Simulation summary

Task: estimate the r2SCAN+U result for KFe3(SeO4)2(OH)6 (R-3m).
Answer: bulk-to-shear modulus ratio 1.41, longitudinal acoustic velocity 5.45 km/s, sound velocity vT (shear mode) 3.29 km/s, average speed of sound 3.64 km/s, Debye temperature 491 K and minimum lattice thermal conductivity κ_min 1.4 W/m-K

Task: estimate the r2SCAN+U result for Sr4CaFe5O15 (P4/m).
Answer: electric field gradient Vzz at Sr 0.41 ×10²¹ V/m², EFG asymmetry parameter η at the Sr site 0.87, Sr NQCC (absolute value) 3.06 MHz, highest nuclear quadrupole resonance frequency of strontium 0.477 MHz and electric field gradient Vzz at Ca 0.01 ×10²¹ V/m²

Task: estimate the r2SCAN meta-GGA result for Mg3CuSn (Pmma).
Answer: N(EF) including spin-orbit coupling 0.33 per eV per atom

Task: estimate the r2SCAN+U result for Ni2(OH)3Cl (R-3m).
Answer: magnetization M 0.44 μB/atom

Task: estimate the r2SCAN meta-GGA result for Y5Pd4Ag (P4/mmm).
Answer: density of states at the Fermi level 0.60 per eV per atom

Task: estimate the r2SCAN shifted to the HSE06 gap result for Ag2SeO4 (I-42m).
Answer: refractive index for 589 nm light polarised normal to the c axis 1.93 and nc(589 nm) 1.90

Q: What does r2SCAN+rVV10 give for Tc3Te4Cl (P-1)?
A: The enthalpy of formation is -0.47 eV per atom.

Q: What does r2SCAN meta-GGA give for Pd4CuIn (C2/m)?
A: The mean imaginary dielectric constant ε₂ due to interband transitions at wavelengths of 800 to 2500 nm is 26.

Q: What does r2SCAN meta-GGA give for Y2NiCuC (P4/mmm)?
A: The elastic modulus c11 is 206 GPa, the elastic modulus c12 is 41.9 GPa, the elastic modulus c13 is 54.0 GPa, the elastic modulus c33 is 283 GPa, the elastic modulus c44 is 36.4 GPa and the elastic modulus c66 is 35.1 GPa.

Task: estimate the r2SCAN+rVV10 result for C4H7KO6 (Cc).
Answer: K0 29 GPa

Q: What does r2SCAN meta-GGA give for Sc3MgPd2 (P4/mmm)?
A: The shear modulus is 36.5 GPa, the Young's modulus is 95.0 GPa, the Poisson's ratio σ is 0.30, the volumetric mass density is 5.27 g/cc, the bulk modulus is 75.8 GPa and the A^U is 0.50.

Task: estimate the r2SCAN meta-GGA result for NaGe6As6 (C2/m).
Answer: mean imaginary dielectric constant ε₂ due to interband transitions at wavelengths of 800 to 2500 nm 6.4

Q: What does r2SCAN+rVV10 give for Ba6TeSe4 (Cmcm)?
A: The cell volume per atom is 38.8 Å³/atom.

Q: What does r2SCAN meta-GGA give for RuCuZn3 (Cmcm)?
A: The hyperbolic window width is 0.00 eV and the mean imaginary dielectric constant ε₂ due to interband transitions at wavelengths of 800 to 2500 nm is 37.

Task: estimate the r2SCAN meta-GGA result for Zr8C2N (C2/m).
Answer: density of states at the Fermi level 0.62 per eV per atom

Task: estimate the r2SCAN+rVV10 result for BaAu3Sb (Cmcm).
Answer: Sb NQCC (absolute value) 31.4 MHz and highest nuclear quadrupole resonance frequency of antimony 8.89 MHz